* clean Re(0001) single-crystal surface, ordered monolayer of the amine C6H7N (R-NH2 → RNH2*, R = phenyl), grafting density 3.81 molecules/nm², 2 per simulation cell: optB88-vdW on rev-vdW-DF2 geometries (remark: this kind of calculation missed its lab check; such changes were mostly too negative; noisy by about 0.05 eV; not every molecule is bonded to the surface; a ring has leant over, and binds through its carbons) ΔΦ -2.02 eV
* Sn–O bond cleavage in Sn(OH)$_2$F-OSn(OH)$_3$ (a cluster model of SnO$_2$) by HCl in aqueous solution, extra explicit H2O: 3, etchant: 1 mol/L, preassociated, pathway: metal binds incoming ligand first: ωB97M-V/C-PCM//B3LYP-D4 (remark: this method missed its lab check; the change with temperature is unreliable; the metal has fewer neighbors than in many solids, so may react far more easily than its film; the metal may hold too few waters; ωB97M-V's barriers on metals are below measured ones; forms with a further bridge, which can be much lower, were left out) log10 of the pseudo-first-order Eyring rate constant per bond in s⁻¹ at 80 °C and 1 mol/L preassociated etchant 5.2
* In-Ga-Zn oxide (amorphous, 2:1:3 metal atomic ratio), O atom (bonded to 1 In and 2 Ga; 3.38 Å from the defect) at an O vacancy holding one H (charge +1; as H on metal; the missing O was bonded to 3 In; nearest metals In at 2.1 Å, In at 2.2 Å, In at 2.6 Å, Ga at 2.7 Å and Ga at 3.2 Å): r²SCAN (remark: not checked against measurements; a learned potential made the glass; without the cell's charged background, about 0.2 eV higher per unit of positive charge; with the core hole its sign may differ) O 1s XPS binding energy shift (initial-state approximation) referenced to the mean of all O sites in the defect-free film 0.00 eV, defect-induced initial-state shift in the O 1s binding energy of the same atom 0.12 eV
* polar Pca2₁ phase of HfO$_2$ with 12.5 cat.% Sc and compensating vacancies on 3.12% of O sites, biaxially strained (0%) (111) film, single Hf$_{28}$Sc$_4$O$_{62}$ SQS, coherent polarization reversal through the tetragonal structure: HSE06 on r2SCAN+rVV10 geometries (remark: the tetragonal structure is distorted) calculated band gap E$_g$ (at the transition state) 5.7 eV
* a-InZnO (In:Zn = 1:2), O atom (bonded to 1 In and 3 Zn at 2.01 to 2.13 Å), quenched sample no. 7, free of defects: r²SCAN (remark: such values missed their lab check; a learned potential made the glass) C_Q(¹⁷O) -1.60 MHz, asymmetry parameter of the nuclear quadrupole interaction 0.47
* α-Al$_2$O$_3$ (R-3c, No. 167), complex formed by a substitutional zirconium impurity at the aluminum site and a hydrogen interstitial defect, charge -2, spin 1, about C3 symmetry, nucleus: Al with 6 O at 1.81 to 1.99 Å, 3.64 Å from the atom with the most spin, mean of 3 alike: HSE06 (remark: the isotropic part lacks core polarization) principal ²⁷Al hyperfine coupling of smallest magnitude 9.74 MHz, intermediate-magnitude principal value of the ²⁷Al hyperfine tensor 9.89 MHz, aluminum-27 A-tensor principal value with the largest magnitude 11.5 MHz
* atomic F adsorbed on Ru/Si-terminated CsCl-type RuSi(110) precovered with 4.1 F per nm², surface cell area 0.97 nm²: optB88-vdW//rev-vdW-DF2 (remark: the same calculation in rev-vdW-DF2 missed its lab check on clean surfaces) E$_{ad}$ (negative = bound) -4.58 eV, change in adsorbate binding energy from the clean surface (positive = weakened, negative = strengthened) 0.22 eV
* shorted FeCAP made of (001)-oriented Pca21 Hf$_{0.5}$Zr$_{0.5}$O$_2$ and (0001)-oriented, zirconium-terminated ZrB$_2$ electrodes, 8 cation planes thick, ordered alloy, AlB2-type ZrB2 strained to fit the film, abrupt single-domain model, polarization counted from cubic fluorite, polarized from bottom to top, with one O moved from the film's outermost layer into the electrode at the bottom interface, one per 79 Å², neutral cell, planes counted from the interface that the polarization points away from: r2SCAN+rVV10 (remark: not checked against measurements; the film became distorted at an interface) DOS at the Fermi level in cation layer 1 0.10 per eV per cation, DOS at the Fermi level in cation layer 2 0.0068 per eV per cation, DOS at the Fermi level in cation layer 3 0.00072 per eV per cation, DOS at the Fermi level in cation layer 4 0.00040 per eV per cation, DOS at the Fermi level in cation layer 5 0.0020 per eV per cation, DOS at the Fermi level in cation layer 6 0.031 per eV per cation